DFT results

Crystal & Space group & System & experiment & Functional & Remark & Result \\
\hline
Hg6S3SeTe2 & P3m1, trigonal & - & - & PW91 & - & E_form -0.33 eV per atom \\
In2NSb & P3m1, trigonal & - & - & revPBE & - & calculated electronic band gap 0.00 eV \\
FeMn2Pd3 & Cmmm, orthorhombic & - & - & GGA-PBEsol & - & magnetic moment 1.94 Bohr magnetons per atom \\
cubic perovskite F3KMn & Pm-3m, cubic & - & ordered moment 5.1 μB (perovskite, for Mn, neutron diffraction) & HSEsol & - & maximum local spin moment 4.595 Bohr magnetons \\
RuSiZr & P-62m, hexagonal & -3% biaxial strain in the (0001) plane, other dimensions held & - & GGA-PBE & - & mean density of states in a window of roughly ±0.2 eV centred on E_F 0.436 states/eV per atom; energy relative to the unstrained structure 43.21 meV atom⁻¹; average of the two in-plane principal stresses (tension taken as positive) -15.45 GPa \\
InBi2Ga3N6 & P31m & - & - & PET-OMat-S (machine-learned potential) & - & E_form 0.17 eV per atom \\
WMo3S8 & Pmm2 & - & - & GFN1-xTB (tight binding) & doubtful: it relaxed to a cell whose proportions differ from the given one's by over 8%; without LO-TO splitting & highest phonon wavenumber at q = 0 (without LO–TO splitting) 429 cm^-1 \\
HfS7SeTi3 & P3m1, trigonal & at 4.5 GPa & - & PBE+D3(BJ) & - & calculated electronic band gap 0.00 eV \\
PdPtNi2 & R-3m & - & - & GGA-PBEsol & - & mean density of states in a window of roughly ±0.2 eV centred on E_F 1.609 states/eV per atom; mean carrier speed at the Fermi energy 2.797 10⁵ m/s; degree of spin polarisation around E_F -75.08 %; maximum local spin moment 0.800 Bohr magnetons \\
S3Sb2 & - & isolated sheet & - & GGA-PBE & - & electron affinity 5.19 eV \\
RbVCrO6 & Imma & at 6 GPa & - & B3LYP & - & calculated E_g (direct) 2.278 eV \\
Cu5Sn & P-6m2, hexagonal & - & - & GGA-PBEsol & - & mean density of states in a window of roughly ±0.2 eV centred on E_F 0.332 states/eV per atom; Drude plasma energy ħω_p averaged over directions 7.723 eV; bare in-plane plasma frequency ω_p,ab 7.912 eV; Drude plasma energy ħω_p along the c axis 7.329 eV; ρ_0λ averaged over transport directions 8.637 10⁻¹⁶ Ω m²; in-plane ρ_0 × λ (⊥ c) 8.295 10⁻¹⁶ Ω m² \\